We ran rev-vdW-DF2 on Rh(cyclo[C(CH2)CHCHCHCH])(chd) adsorbed on Rh(111) (chd: 1,3-cyclohexadiene) and found that its shortest rhodium-rhodium bond from adsorbate to surface is 2.46 Å, its closest C(ads)–Rh(surf) contact is 2.16 Å, its r_max(Rh–C), adsorbate-internal bonds is 2.20 Å and its longest intra-adsorbate C-C bond length is 1.53 Å.